Computed values

rhombohedral potassium rhenium bromide (KReBr6) (R-3, no. 148) was studied in DFT-LDA, where its net spin moment equals 0.25 μB per atom.